| formula | symmetry | system | lab value | functional | result |
|---|---|---|---|---|---|
| RbLiAmO3 | Cmcm | - | - | r2SCAN | field gradient Vzz (Rb) 5.29 ×10²¹ V/m²; field gradient's asymmetry (Rb) 0.11; quadrupole coupling size (Rb) 17.1 MHz; highest NQR line (Rb) 8.55 MHz; field gradient Vzz (Li) 0.13 ×10²¹ V/m²; field gradient's asymmetry (Li) 0.63 |
| Cu₂SbF₈ | C2/m | - | - | r2SCAN+U | magnetic moment 0.09 μB/atom |
| SnSr₃Se₄ | Pmm2 | - | - | r2SCAN+rVV10 | electrons per atom (filled shells, Sn 5s) 1.9; band centre from the valence band top (filled shells, Sn 5s) -5.85 eV; electrons per atom (filled shells, Sn 5p) 1.8; electrons per atom (filled shells, Se 4p) 5.2; band centre from the valence band top (filled shells, Se 4p) -2.41 eV |
| RuTaBaAs₂ | I4̄m2 | - | - | r2SCAN | bulk modulus 87 GPa |
| Au4GaGe | P2/m | - | - | r2SCAN | reflectance (450 nm) 67 %; reflectance (550 nm) 71 %; reflectance (633 nm) 73 %; reflectance (650 nm) 73 % |
| LaPdPtAl | R3m | - | - | r2SCAN | states at the Fermi level 0.55 per eV per atom |
| Li6MnBr8 | Fm-3m | - | - | r2SCAN+U | volume 22.2 Å³/atom |
| Ir₂V₃Nb₃ | Pmm2 | 193Ir Mössbauer spectroscopy | - | r2SCAN | mean isomer shift against Ir metal 1.97 mm/s |
| C₆H₅Cl₃Se | P1̄ | - | - | r2SCAN+rVV10 shifted to the HSE06 gap | refractive index at 589 nm (at 4° from b) 2.12; refractive index at 589 nm (nearly perpendicular to the bc plane) 2.17; refractive index at 589 nm (nearly perpendicular to the ab plane) 2.23 |
| GdAlO₃ (gadolinium aluminate) | R3̄c | - | GdAlO3 (Pnma): ordered moment = 6.1 μB (for Gd, below 0.83 of the Néel temperature, neutron diffraction) | r2SCAN | largest spin moment within a sphere 6.87 μB |
| PdNbTa | P4/nmm | - | - | r2SCAN | states at Fermi level with spin-orbit coupling 0.71 per eV per atom |
| Cu₄Rh₂La | I4/mmm | - | - | r2SCAN | unscreened plasma energy of free electrons 3.36 eV; lowest plasmon 10.29 eV; plasmonic quality −ε1/ε2 at 633 nm 0.20; sunlight absorbed by an opaque piece 39 %; daylight through a 10 nm film 27 %; width of hyperbolic range 0.00 eV |